DFT results

| Formula | Space group | Case | Functional | Result |
|---|---|---|---|---|
| NbTi3 | I4/mmm, tetragonal | - | OFR2 | volume per atom 17 Å3/atom |
| Lu4N2O3 | C2/m | on the lattice of La4N2O3 | DD-RSH-CAM | calculated band gap 3.2 eV |
| B2 IrAl | Pm-3m, cubic | uniaxial strain ∥ [001]: -0.75% | r2SCAN | average DOS within approximately ±0.2 eV of the Fermi level 0.240 states/eV per atom; Fermi velocity averaged over the Fermi surface 3.833 10⁵ m/s; E_strained − E_unstrained 0.692 meV/atom; uniaxial stress (tension positive) -2.310 GPa |
| AuScS2 | R-3m, rhombohedral | - | r2SCANh | calculated direct band gap 2.951 eV |